We ran PBEsol on MoVTa$_4$ (P4/mmm, no. 123) and found that its softest optical mode frequency at q = 0 (negative if unstable) is 44.99 cm⁻¹.

We ran SevenNet-0 (machine-learned potential) on Ti$_2$La$_3$N$_6$ (I4/mmm, no. 139) and found that its softest optical mode frequency at q = 0 (negative if unstable) is 58.94 cm⁻¹.

When PdRh$_2$Ti$_3$ (P4/mmm, no. 123) is calculated with MACE-MPA-0 (machine-learned potential), the softest optical mode frequency at q = 0 (negative if unstable) is 66.30 cm⁻¹.

When PdAsO$_4$ (I4$_1$md, no. 109) is calculated with PBEsol, the softest optical mode frequency at q = 0 (negative if unstable) is 73.57 cm⁻¹.